| crystal | case | method | remark | ⁶⁷Zn NMR quadrupolar coupling parameter C_Q [MHz] | η (EFG) |
|---|---|---|---|---|---|
| a-InGaZnO4 at a low density of 5.24 g/cm³ | Zn atom (with a share of the trapped electrons; neighbours O at 1.95, 1.99 and 2.03 Å; nearest metal Ga at 2.47 Å; 1.5 Å from the defect) at an O vacancy holding one H (charge -1; as H on metal; the missing O was bonded to 2 Ga and 1 Zn; nearest metals Zn at 1.5 Å, Ga at 1.7 Å, Ga at 2.1 Å, In at 3.3 Å and In at 3.8 Å) | DFT (r2SCAN) | such values missed their lab check; a learned potential made the glass; metals trap two of the electrons, and in HSE06 such forms are almost never as stable as charge +1 | 9.0 | 0.58 |